{"formula": "rutile SnO₂, clean (110) surface", "case": "ordered monolayer of the thiol C11H24OS (R-SH → RS* + H*, R = 11-hydroxyundecyl, H* on a surface anion), 3.11 molecules/nm², 2 per cell", "xc": "optB88-vdW on rev-vdW-DF2 geometries", "remark": "not checked against measurements; sensitive to the slab's thickness", "grafting energy per molecule from the vapour onto the ungrafted surface (favourable when negative) [eV]": -3.21}
{"formula": "amorphous InGaZnO4 of low density (4.75 g/cm³)", "case": "O atom (bonded to 2 In and 2 Zn; 3.93 Å from the defect) at an O vacancy (charge +2; the missing O was bonded to 2 In and 1 Ga; nearest metals Ga at 2.1 Å, In at 2.3 Å, In at 3.2 Å, In at 3.2 Å and Zn at 4.0 Å)", "xc": "r2SCAN", "remark": "such values missed their lab check; a learned potential made the glass; includes a lasting rearrangement of the glass", "C_Q (e²qQ/h) of ¹⁷O [MHz]": 2.09, "EFG tensor asymmetry": 0.80}
{"formula": "surface-fluorinated bixbyite In₂O₃(111) (F coverage: 3.4 atoms/nm²)", "case": "reaction In(NH2)2* + F* → In vacancy + InF(NH2)2(g) at a top In atom (originally bonded to 3 O and 3 F), cell area 1.78 nm²", "xc": "ωB97M-V//r2SCAN+rVV10", "remark": "not checked against measurements", "desorption energy of the etching product [eV]": 6.13}
{"formula": "gaseous CH2=C=O", "case": "name: ketene", "xc": "binary-encounter-Bethe (BEB) theory on G0W0 levels//ωB97X-D3(BJ)", "remark": "not checked against measurements", "peak position of the electron-impact ionization cross section [eV]": 84}